First-principles data

amorphous phase of InGaZnO₄ (270 K/ps quench), In atom (bonded to 5 O at 2.05 to 2.20 Å), quenched structure 4, no defects / HSE06 on r²SCAN geometries (remark: such values missed their lab check, which had only other elements; a learned potential made the glass) / quadrupole coupling constant C_Q of ¹¹⁵In: 291 MHz
amorphous In-Ga-Zn oxide (In:Ga:Zn = 2:1:1), In atom (with a share of the trapped electrons; neighbours O at 2.11, 2.11, 2.35 and 2.43 Å; nearest metal Ga at 2.74 Å; 2.82 Å from the defect) at interstitial H (charge -1; as a hydroxyl; nearest metals In at 2.5 Å, In at 2.7 Å, Zn at 2.7 Å, In at 2.8 Å and Ga at 3.0 Å) / HSE06 on r²SCAN geometries (remark: such values missed their lab check, which had only other elements; a learned potential made the glass; metals trap two of the electrons, and in HSE06 such forms are almost never as stable as charge +1; includes a lasting rearrangement of the glass) / quadrupole coupling constant C_Q of ¹¹⁵In: -391 MHz / quadrupolar asymmetry parameter ηQ: 0.57
amorphous In-Ga-Zn-O (In:Ga:Zn = 4:1:1), In atom (bonded to 6 O; to 5 O without the defect; 3.91 Å from the defect) at interstitial H (charge -1; as H on metal; nearest metals In at 1.8 Å, In at 2.0 Å, In at 2.4 Å, In at 3.2 Å and In at 3.6 Å) / r²SCAN (remark: such values missed their lab check, which had only other elements; a learned potential made the glass; the structure isn't a minimum in HSE06; usually not the lowest form at this charge; includes a lasting rearrangement of the glass) / quadrupole coupling constant C_Q of ¹¹⁵In: -206 MHz / quadrupolar asymmetry parameter ηQ: 0.46
amorphous In-Ga-Zn-O (In:Ga:Zn = 3:1:1), In atom (bonded to 5 O; to 6 O without the defect; 2.46 Å from the defect) at interstitial H (charge +1; as a hydroxyl; nearest metals In at 2.5 Å, Ga at 2.6 Å, In at 2.7 Å, In at 2.7 Å and In at 2.8 Å) / HSE06 on r²SCAN geometries (remark: such values missed their lab check, which had only other elements; a learned potential made the glass) / quadrupole coupling constant C_Q of ¹¹⁵In: 291 MHz
amorphous In-Ga-Zn-O (In:Ga:Zn = 10:1:1), In atom (bonded to 5 O; 2.80 Å from the defect) at interstitial H (charge +1; as a hydroxyl; nearest metals In at 2.5 Å, In at 2.6 Å, In at 2.8 Å, In at 2.9 Å and In at 2.9 Å) / r²SCAN (remark: such values missed their lab check, which had only other elements; a learned potential made the glass; the structure isn't a minimum in HSE06; includes a lasting rearrangement of the glass) / quadrupole coupling constant C_Q of ¹¹⁵In: 186 MHz / quadrupolar asymmetry parameter ηQ: 0.53
amorphous In-Ga-Zn-O (In:Ga:Zn = 5:1:3), In atom (bonded to 5 O; to 6 O without the defect; 2.62 Å from the defect) at an O vacancy (charge +2; the missing O was bonded to 2 In and 2 Zn; nearest metals Zn at 2.3 Å, In at 2.6 Å, Zn at 2.8 Å, In at 2.8 Å and Ga at 3.1 Å) / r²SCAN (remark: such values missed their lab check, which had only other elements; a learned potential made the glass; includes a lasting rearrangement of the glass) / quadrupole coupling constant C_Q of ¹¹⁵In: 205 MHz / quadrupolar asymmetry parameter ηQ: 0.39
glassy In₂O₃, In atom (bonded to 5 O; 3.82 Å from the defect) at an O vacancy holding one H (charge +1; as H on metal; the missing O was bonded to 4 In; nearest metals In at 1.8 Å, In at 2.6 Å, In at 2.6 Å, In at 3.6 Å and In at 3.6 Å) / HSE06 on r²SCAN geometries (remark: such values missed their lab check, which had only other elements; a learned potential made the glass; includes a lasting rearrangement of the glass) / quadrupole coupling constant C_Q of ¹¹⁵In: 150 MHz
amorphous In-Ga-Zn-O (In:Ga:Zn = 5:1:6), In atom (bonded to 5 O at 2.07 to 2.23 Å), quenched structure 1, no defects / r²SCAN (remark: such values missed their lab check, which had only other elements; a learned potential made the glass; the sign means little, as η is near 1) / quadrupole coupling constant C_Q of ¹¹⁵In: 211 MHz / quadrupolar asymmetry parameter ηQ: 0.98